Computed values

the cleavage of the Si-N bond in Si(NH₂)₃-NH₂ (Si3N4 cluster model) by aqueous HF in the presence of H₃PO₄ (3 additional explicit water molecules, 1 M preassociated etchant, associative pathway) was studied in ωB97M-V/C-PCM//B3LYP-D4 (remark: this method missed its lab check; another of the molecules may react from a side branch more easily; ωB97M-V's Si-N barriers are far below those from measured etch rates), where its Gibbs energy barrier at 25 °C (largest rise from the reactants or any minimum reached first, even off the path) equals 41.3 kJ/mol and its log10 of the Eyring rate per bond in s⁻¹ (25 °C, 1 mol/L of preassociated etchant) equals 5.6.
Within PBEsol, cation-codoped polar orthorhombic HfO₂ containing Sc (6.25% of cation sites) and V (6.25% of cation sites) (zero pressure, single Hf₂₈Sc₂V₂O₆₄ SQS realization, lowest switching path found with all atoms free to move independently, 32 f.u.) (remark: not checked against measurements) is found to have a switching barrier of 28.2 meV per formula unit.
An O atom (bonded to 1 In and 3 Zn; 3.90 Å from the defect) at an O vacancy holding two H (charge +2; as one H on metal and a hydroxyl; the missing O was bonded to 4 Zn; nearest metals Zn at 1.9 Å, Zn at 1.9 Å, Zn at 2.1 Å, Zn at 3.2 Å and Zn at 3.4 Å) in amorphous ternary oxide containing indium and zinc in a mole ratio of 1 to 3 was studied in HSE06 on r²SCAN geometries (remark: such values missed their lab check; a learned potential made the glass), where its quadrupole coupling C_Q of ¹⁷O equals -1.79 MHz.
Within r²SCAN molecular dynamics, one impact of a neutral 25 eV Cl atom on bare Ru(0001) (incident along the normal, on a line that passes 0.77 Å from Ru at the top and 1.30 Å from Ru 2.0 Å below the top, slab at 0 K, depths below the host's highest atom, negative above it) (remark: one trajectory, not a mean) is found to have a depth of the projectile (at 0.7 fs) of -3.31 Å, a depth of the projectile (at 5.9 fs) of -2.68 Å, a depth of the projectile (at 11 fs) of -2.05 Å, a depth of the projectile (at 16.3 fs) of -1.42 Å, a depth of the projectile (at 20.2 fs) of -1.10 Å and a depth of the projectile (at 24.1 fs) of -0.98 Å.
A freestanding NW (wire axis ∥ [100], D = 1.15 nm) of OsSi (Pm-3m) (Os₁₂Si₁₂ per period, 24 atoms in total) was studied in r2SCAN (remark: magnetic here, unlike the bulk, perhaps spuriously), where its mean change in bond length on relaxing from the ideal cut equals -1.2 % and its largest distance between nuclei across the wire equals 11.1 Å.
Ru substituting for Zn (Ru_{Zn}) in B4 ZnO (chemical potentials referenced to the elemental phases) was studied in HSE06 (remark: a hybrid suits this metal reservoir poorly; not checked against measurements), where its formation energy with Fermi level in mid gap equals 2.63 eV, its most stable charge with Fermi level in mid gap equals 2 e, its formation energy with Fermi level at valence band top (charge +3) equals -0.06 eV, its formation energy with Fermi level at valence band top (charge +2) equals 0.09 eV and its formation energy with Fermi level at valence band top (charge +1) equals 1.90 eV.
Within RPBE//rev-vdW-DF2, Al(CH3)2 adsorbed on Al-terminated θ-CuAl2(001) precovered with 3.8 (Cp) per nm² (lateral cell area: 1.83 nm²) (remark: the same calculation in rev-vdW-DF2 missed its lab check on clean surfaces; the surface itself rearranges; an adsorbed state may be short-lived; the search may have missed a lower arrangement of the layer) is found to have a formation energy (against Al(s), CH4(g) and H2(g)) of 2.48 eV.
Within transition-state theory on HSE06//r²SCAN+rVV10 with r²SCAN+rVV10's prefactor, a single Mn adatom on 1.5%-biaxially-tensile-strained monolayer WS₂ (remark: the same calculation in r2SCAN+rVV10 missed its lab check on barriers; functionals disagree on its spin; only a scale, as the barrier is under 3 kT) is found to have a rate per path of hopping in the easiest direction (100 °C) of 2.6e+11 s⁻¹, a rate per path of hopping in the easiest direction (250 °C) of 6.1e+11 s⁻¹ and a rate per path of hopping in the easiest direction (400 °C) of 9.7e+11 s⁻¹.
the gas-phase protolysis SiH(N(CH3)2)(NH2)2 + NH3 → Si(N(CH3)2)(NH2)3 + H2 was studied in PBE0-D3(BJ)//ωB97X-D3(BJ), where its reaction enthalpy at 298 K equals -54.3 kJ/mol.
A Fe–Li defect pair (Fe_{Ga}–Li_{Ga}) in wurtzite GaN (P6₃mc) (charge +1, spin 3, about Cs symmetry, nucleus: Ga with 4 N at 1.93 to 1.96 Å, 3.2 Å from the atom with the most spin, mean of 2 alike, the higher in isotropic coupling's size of 2 such) was studied in HSE06 (remark: may be spin-contaminated; the isotropic part lacks core polarization), where its isotropic ⁶⁹Ga hyperfine coupling a equals 14.0 MHz and its axial ⁶⁹Ga hyperfine coupling b (A∥ = a + 2b) equals 1.44 MHz.
Within LAK on r²SCAN geometries, the 90 O atoms in amorphous ternary oxide containing gallium and zinc in a mole ratio of 1 to 1 (no defects, quench #4) (remark: such values missed their lab check; a learned potential made the glass) is found to have a mean size of the quadrupole coupling C_Q of ¹⁷O (over all) of 3.87 MHz, a mean size of the quadrupole coupling C_Q of ¹⁷O (over the 54 bonded to 3 metals) of 4.66 MHz and a mean size of the quadrupole coupling C_Q of ¹⁷O (over the 36 bonded to 4 metals) of 2.69 MHz.
Within rev-vdW-DF2, the band of the O-H stretch of weakly hydrogen-bonded OH bonded to two Zn (one mode per cell) at the reacting site after the step O-H* + MoO2Cl2 → O-MoO2Cl* + HCl on amorphous InGaZnO4 with 6.9 OH per nm² (1.2 nm² cell) (remark: such values missed their lab check in r2SCAN+rVV10; one small patch, and a learned potential made the glass; the product may have lower forms) is found to have a harmonic wavenumber of 3567 cm-1.
Within ωB97M-V//r²SCAN+rVV10, the reaction O-SiH2(NEt2)* + OH → O-SiH2(OH)* + NEt2 (ligand's substitution by a radical; following O-H* + SiH2(NEt2)2 → O-SiH2(NEt2)* + HNEt2; the grafted Si is bonded to one O of the surface) on hydroxylated α-cristobalite SiO₂(101) with 4.9 single silanols per nm² (lateral cell area of 1.63 nm²) (remark: not checked against measurements) is found to have a reaction energy (from the separated reactants to the separated products) of -1.21 eV, a reaction energy (from the separated reactants to the separated products, at the best site found) of -1.50 eV, a reaction energy (from the separated reactants to the adsorbed products, before desorption) of -1.95 eV and a desorption energy of the gaseous product of 0.74 eV.
Al diffusion along the Σ9 (221)[1-10] symmetric tilt grain boundary in fcc Ir was studied in PBEsol (remark: the same calculation in r2SCAN missed its lab check), where its segregation energy from its most stable site in bulk Ir (negative if bound) equals -0.13 eV.
Within RPBE on r²SCAN geometries, an Zn atom dissolved interstitially in amorphous Zr₄₁Si₁₁N₄₈ (relaxed from the largest voids, site-averaged) (remark: the same calculation in r2SCAN missed its lab check; a learned potential made the glass; the glass settled further at some sites; single hops understate the barrier to diffusion) is found to have a barrier of the easiest single hop of 0.81 eV and a solution energy at the easiest hop's saddle (against bulk Zn) of 1.58 eV.
Within one-shot HSE06 on r²SCAN+rVV10 orbitals and geometries, an unsupported (10-11) film of hexagonal (P-3m1) La₂O₃, 6 cation layers thick (3.9 × 3.9 × 6.1 Å cell setting, 2×1 lateral supercell, uptake of 3 HF per 55 Å² of each surface) (remark: this method missed its lab check; sensitive to the arrangement of H; the k-mesh can miss a band edge) is found to have an ionisation energy (from the bulk band edge, mean of both faces) of 6.96 eV.